First-principles data

| Compound | Space group | Method | Result |
|---|---|---|---|
| C₆H₈CdN₁₀S₂ | No. 14 | r²SCAN+rVV10 | energy above hull (E_hull) 287 meV/atom; E_coh per atom 4.40 eV atom⁻¹; density ρ 2.14 g/cm³ |
| Al1 O6 Ta1 Ti1 | No. 102 | DFT (r2SCAN) | principal EFG component Vzz at the Al site 0.63 ×10²¹ V/m²; Al quadrupolar asymmetry parameter ηQ 0.59; abs(CQ) for Al 2.22 MHz; highest Al NQR frequency 0.629 MHz; principal EFG component Vzz at the Ti site 1.84 ×10²¹ V/m²; Ti quadrupolar asymmetry parameter ηQ 0.95 |
| Ba1 Ca1 Mg1 P1 Sb1 | No. 36 | r²SCAN+rVV10 | energy above hull (E_hull) 21 meV/atom; E_coh per atom 3.72 eV atom⁻¹; density ρ 3.92 g/cm³; ΔHf (incl. SOC) -1.201 eV atom⁻¹ |
| Ge2 La7 Pt2 | No. 44 | DFT (r2SCAN) | total magnetic moment per atom 0.3 μ_B/atom |
| C13H19ClO4 | P21 | r²SCAN+rVV10 | hole eff. mass (a direction) 7.2 mₑ; hole effective mass along the b axis 18 mₑ; mh* (∥ c) 32 mₑ |
| Am5CmN6 | C2/m | DFT (r2SCAN) | calculated energy gap for the semiconducting spin direction 1.45 eV |
| Ce1 Na1 Se1 Te1 | No. 160 | r²SCAN+rVV10 | total magnetic moment per atom 0.0 μ_B/atom |
| Bi1 Sn2 | No. 69 | r²SCAN+rVV10 | imaginary part of the dielectric constant due to interband transitions at 0.5 eV 205; imaginary part of the dielectric constant due to interband transitions at 0.75 eV 105; imaginary part of the dielectric constant due to interband transitions at 1 eV 61; imaginary part of the dielectric constant due to interband transitions at 1.25 eV 43; imaginary part of the dielectric constant due to interband transitions at 1.5 eV 34; imaginary part of the dielectric constant due to interband transitions at 2 eV 16 |